We ran PET-MAD-S 1.6 (machine-learned potential) on Zn$_{2}$SnSiO$_{6}$ [R3] (+3% biaxial strain parallel to (11-20)) and found that its total energy per atom referenced to zero strain is 20.00 meV per atom and its average in-plane normal stress (+ tensile, − compressive) is 10.38 GPa. We ran PET-OMat-S (machine-learned potential) on a two-dimensional (2D) nanosheet of SnHgTeSe (in-plane uniaxial ε = +1.5%, ⊥ shortest lattice translation) and found that its total energy per atom referenced to zero strain is 1.190 meV per atom and its uniaxial stress (tension positive) is 0.572 N/m. We ran MEAM (force field) on Co$_{2}$Cu$_{3}$ [R-3m] ((0001) in-plane biaxial strain of +1%, no out-of-plane cell relaxation) and found that its total energy per atom referenced to zero strain is 2.928 meV per atom and its average in-plane normal stress (+ tensile, − compressive) is 3.924 GPa. When tungsten sulfoselenide [Cm] (-2% biaxial strain parallel to (001)) is calculated with PET-OMAD-S+D3(BJ) (machine-learned potential), the total energy per atom referenced to zero strain is 13.54 meV per atom and the average in-plane normal stress (+ tensile, − compressive) is -6.224 GPa. When orthorhombic calcium titanate (uniaxial strain ε = +0.5% along [001]) is calculated with rigid-ion Morse (force field), the total energy per atom referenced to zero strain is 0.217 meV per atom and the uniaxial stress (tension positive) is 1.259 GPa. When Mg$_{3}$Al$_{4}$ [C2/m] ((001) in-plane biaxial strain of +2%, no out-of-plane cell relaxation) is calculated with rev-vdW-DF2 (remark: doubtful: it includes the strain energy of another functional's geometry), the total energy per atom referenced to zero strain is -5.089 meV per atom. When fluorite-type strontium chloride ([110]–[001] shear strain: +0.75%) is calculated with GGA-PBE, the total energy per atom referenced to zero strain is 0.054 meV per atom and the shear stress is 0.065 GPa. We ran CHGNet 0.3.0 (machine-learned potential) on Co6Cu [R-3m] (+2% biaxial strain in the (0001) plane, other dimensions held) and found that its total energy per atom referenced to zero strain is 7.616 meV per atom and its average in-plane normal stress (+ tensile, − compressive) is 5.805 GPa. When Co$_{3}$PdSi$_{4}$ [R3] (+1% biaxial strain parallel to (10-10)) is calculated with GFN1-xTB (tight binding), the total energy per atom referenced to zero strain is 1.662 meV per atom and the average in-plane normal stress (+ tensile, − compressive) is 2.068 GPa. When AuTlTe$_{2}$ [I-4m2] (-1.5% biaxial strain parallel to (001)) is calculated with MACE-MPA-0 (machine-learned potential), the total energy per atom referenced to zero strain is 0.338 meV per atom and the average in-plane normal stress (+ tensile, − compressive) is -0.104 GPa. When LuVS4 [I41/amd] (-2% uniaxial strain along [110]) is calculated with PET-OMat-S+D3(BJ) (machine-learned potential), the total energy per atom referenced to zero strain is 0.579 meV per atom and the uniaxial stress (tension positive) is -0.398 GPa. When YSc$_{2}$In$_{3}$N$_{6}$ [Cm] (-2.4% biaxial strain parallel to (001)) is calculated with GGA-PBE, the total energy per atom referenced to zero strain is 14.20 meV per atom and the average in-plane normal stress (+ tensile, − compressive) is -7.845 GPa.